Calculated properties

Formula, Space group, System, Method, Remark, Result
amorphous W72Si18N10, -, melt-quenched, DFT-PBEsol, a learned potential made the glass, typical nearest N–N distance 3.07 Å; typical distance from N to its nearest Si neighbor 3.02 Å; typical distance from N to its nearest W neighbor 2.02 Å; typical nearest Si–Si distance 2.70 Å; typical distance from Si to its nearest W neighbor 2.47 Å; typical nearest W–W distance 2.64 Å
Mo, "Im-3m, no. 229", "H_{i}, most stable position, H coordination: 4 Mo, H source: H2(g)", DFT-r2SCAN, -, solution energy without ZPE correction 0.61 eV; ZPE-corrected solution energy 0.73 eV
*CH2C → *CHC + *H on Al3Ti(110) (Al-terminated), -, -, RPBE//rev-vdW-DF2, -, activation energy from the adsorbed reactant 1.30 eV
transition state for gas-phase ligand exchange between TiCl4 and Al(C2H5)3 to give Ti(C2H5)Cl3 and Al(C2H5)2Cl, -, "2-step reaction in the singlet state, step 1", ωB97X-D3(BJ), -, r(Al–Cl) for the bond made in the reaction 2.54 Å; Mayer bond order of the Al–Cl bond formed in the reaction 0.26
the gas-phase reaction SnH3(NMe2) → SnH3 + NMe2, -, -, ωB97M(2)//PBE0-D3(BJ), not checked against measurements, bond dissociation enthalpy (BDE) at 298 K 258.2 kJ/mol
"rupture of the Si–N linkage of Si(OH)3-NH2, a molecular model of silicon nitride, by F⁻ together with NH4⁺ in aqueous medium", -, "associative reaction path, 1 M etchant as a preformed complex, 3 added explicit waters", ωB97M-V/SMD//B3LYP-D4, this method missed its lab check; ωB97M-V's Si-N barriers are far below those from measured etch rates, gas-phase electronic energy term in the Gibbs free energy barrier ΔG‡ at 25 °C -29.5 kJ/mol; implicit-solvent correction to the activation free energy at 25 °C -1.2 kJ/mol; zero-point energy contribution to the Gibbs free energy of activation at 25 °C 17.4 kJ/mol; thermal contribution to the activation enthalpy (excluding zero-point energy) at 25 °C -3.0 kJ/mol; −TΔS‡ at 25 °C 57.1 kJ/mol
Si, "Fd-3m, no. 227", "ordered Ge-for-Si substitution (1 per 8 Si sites), P-43m Si7Ge cell, zero net charge, (111)[11-2] shear deformation with all other strains free to relax", DFT-r2SCAN, -, deformation energy (1.4% strain in shear) 0.7 meV/atom; deformation energy (3.5% strain in shear) 4.5 meV/atom; deformation energy (7% strain in shear) 17.4 meV/atom; deformation energy (10.5% strain in shear) 37.9 meV/atom; deformation energy (14% strain in shear) 64.4 meV/atom; deformation energy (17.5% strain in shear) 96.0 meV/atom
perovskite-phase CaTiO3, -, "(110) film at +2% biaxial strain, space group Pna21, pseudocubic axes a ≤ b", DFT (LDA), "the same calculation in r2SCAN+rVV10 missed its lab check; the cell is polar, so this may be a frozen ferroelectric's response; r2SCAN+rVV10 missed a lab check of how strain shifts anatase's soft mode", soft TO mode frequency for E ∥ a 120 cm-1; soft TO mode frequency for E ∥ b 120 cm-1; frequency of the soft mode polarized along c 128 cm-1; proportion of the ionic dielectric response along a arising from the soft phonon 0.43; fraction of the b-axis ionic permittivity due to the soft mode 0.43; c-axis soft-mode contribution normalized to the c-axis ionic dielectric constant 0.64
"HfCl4/Ge(100)-p(2×2), clean surface with buckled dimers", -, "intact molecule, surface coverage 0.78 nm^-2", r²SCAN+rVV10, -, Bader net charge on the adsorbed molecule or its fragments -0.27 e; change in vacuum level on adsorption 0.44 eV
gas-phase formation of Ir(SiH3)(CO)4 and H2 from IrH(CO)4 and SiH4 by silylation, -, -, ωB97X-D3(BJ), -, change in entropy from reactants to products at 298 K and 1 bar -20.5 J/(mol K); zero-point vibrational energy contribution to the heat of reaction -10.0 kJ/mol
amorphous Ta2O5, -, "one He atom, at one cell's lowest site, centred 2.79 Å from the nearest atom of the undisturbed glass, closest contact He to O 2.80 Å", PBE0-D3(BJ) on r²SCAN+rVV10 geometries, not checked against measurements; a learned potential made the glass, E(host + dissolved gas) − E(host) − E(free gas) -0.03 eV
interstitial H in amorphous InGaZnO4 of low density (5.53 g/cm³), -, -, DFT-HSE06, a learned potential made the glass; not checked against measurements; the RPA puts such levels lower in energy, standard deviation over sites of the (+1/-1) transition level (only hydride configurations counted for charge -1) 0.18 eV